Calculated properties

Calculations on O(N) in hexagonal BN (N↑ − N↓ equivalent to 0 μB at q = +1 and 1 μB at q = 0) with hybrid DFT (HSE06) (remark: such energies were too low in their lab check) yield a vertical optical ionization energy, electron to the conduction band, initial charge state 0 of 2.26 eV and a vertical optical emission energy, defect to valence band, charge 0 before capture of 3.28 eV.
With r²SCAN+rVV10//rev-vdW-DF2, we obtain for AlCl3* dissociation to AlCl2* and Cl* on the Al/Ir-terminated IrAl(110) surface with 15.6 preadsorbed Ir atoms per nm² (slab area 1.02 × 10⁻¹⁴ cm² per cell) (remark: the same calculation in rev-vdW-DF2 missed its lab check on clean surfaces' barriers) a transition-state energy relative to the gas-phase reactant of -2.28 eV.
With PBEsol on r²SCAN geometries, we obtain for interstitially incorporated Mo in amorphous TiSi2O6 (q = 0, ensemble mean over amorphous models, lowest-energy site in each) (remark: not checked against measurements; a learned potential made the glass; charge or spin leaves the guest in some cells; an electronic state is unsure) a solution energy relative to bulk Mo of 2.92 eV and a solution energy (atomic Mo reference) of -4.20 eV.
With r²SCAN+rVV10 on rev-vdW-DF2 geometries, we obtain for an ordered monolayer of the phosphonic acid C12H24F3O3P (R-PO(OH)2 → RPO3H* + ½ H2, R = 12,12,12-trifluorododecyl) on pristine (111) facet of Al (Γ = 4.15 molecules nm⁻², 2/cell) (remark: not checked against measurements; a thicker slab binds a little more weakly) an average reaction energy per adsorbate (uncoated surface and gas as reference, negative = favourable) of -3.46 eV.
With r²SCAN with semicore states, we obtain for an O atom (bonded to 1 In and 2 Ga at 1.84 to 2.10 Å) in amorphous phase of In-Ga-Zn-O with 1:3:2 cation stoichiometry (sample 8, generated by quenching, no defect introduced) (remark: such values missed their lab check; a learned potential made the glass) a ¹⁷O quadrupolar coupling constant C_Q of 5.49 MHz.
With binary-encounter-Bethe (BEB) theory on Hartree-Fock orbitals with an ωB97M-V threshold, we obtain for gaseous SnH2Et (name: ethyldihydridotin) (remark: this method missed its lab check) a maximum total electron-impact ionization cross section of 10.7 Å².
Calculations on CHCCHCC(a) → CHCCHC(a) + C(a) on the iridium (100) surface with optB88-vdW//rev-vdW-DF2 (remark: the same calculation in rev-vdW-DF2 missed its lab check) yield an activation barrier relative to the adsorbed reactant of 1.30 eV.
With r²SCAN+rVV10, we obtain for initially bare α-MoO3(010), after adsorbing 0.8 HCl per nm² (1.29 nm² cell) (remark: the slab may be too thin) a mean QTAIM (Bader) atomic charge of added Cl bonded to 1 H of -0.30 e and a r(Cl-H), average bond length for added Cl atoms bonded to 1 H of 1.283 Å.
With DFT (r2SCAN), we obtain for InAs in F-43m, #216 (uniaxial tension along [111] superimposed on a constant hydrostatic pressure of 8 GPa, other stress components relaxed, stress and strain relative to the hydrostatic state) an ε_trans along [1-10] at ε_axial = +1% of -0.3 %, an ε_trans along [1-10] at ε_axial = +2.5% of -0.8 %, an ε_trans along [1-10] at ε_axial = +5% of -1.5 %, an ε_trans along [1-10] at ε_axial = +7.5% of -2.2 %, an ε_trans along [1-10] at ε_axial = +10% of -2.8 % and an ε_trans along [1-10] at ε_axial = +12.5% of -3.3 %.
Calculations on an In atom (neighbours O at 2.15, 2.18, 2.20 and 2.21 Å; H at 1.74 Å; nearest metal Zn at 3.00 Å; 1.74 Å from the defect) at an O vacancy holding two H (charge 0; as two H on metals; the missing O was bonded to 4 In; nearest metals In at 2.2 Å, In at 2.3 Å, In at 2.4 Å, In at 2.8 Å and Zn at 3.0 Å) in amorphous phase of In-Ga-Zn-O with 2:1:3 cation stoichiometry with DFT (r2SCAN) (remark: such values missed their lab check, which had only other elements; a learned potential made the glass) yield a ¹¹⁵In nuclear quadrupole coupling constant (C_Q) of -286 MHz and a quadrupole asymmetry parameter η of 0.81.
With DFT (r2SCAN), we obtain for a Zn atom (bonded to 5 O; to 4 O without the defect; 3.37 Å from the defect) at an O vacancy holding two H (charge 0; as two H on metals; the missing O was bonded to 3 In and 1 Ga; nearest metals Ga at 1.8 Å, In at 2.3 Å, In at 2.4 Å, In at 2.5 Å and In at 3.6 Å) in amorphous phase of In-Ga-Zn-O with 10:1:1 cation stoichiometry (remark: not checked against measurements; a learned potential made the glass; includes a lasting rearrangement of the glass; with the core hole its sign may differ) an initial-state ΔBE(Zn 1s) vs. the Zn mean in the defect-free film of -0.42 eV and a Zn 1s binding energy shift without final-state effects, relative to the same atom in the absence of the defect of -0.46 eV.
Calculations on the gas-phase reaction of ZrF4 with CH3CH(CH3)OH to form Zr(CH3CH(CH3)O)F3 by proton transfer and HF elimination with ωB97M-V//ωB97X-D3(BJ) (remark: this method missed its lab check on transition metals' reaction enthalpies) yield a Δ_rH(298 K) of 26.5 kJ/mol, a Gibbs free energy of the products relative to the reactants at 100 °C and 1 bar of 31.1 kJ/mol, a Gibbs free energy of the products relative to the reactants at 200 °C and 1 bar of 33.3 kJ/mol, a Gibbs free energy of the products relative to the reactants at 300 °C and 1 bar of 35.6 kJ/mol and a Gibbs free energy of the products relative to the reactants at 400 °C and 1 bar of 37.9 kJ/mol.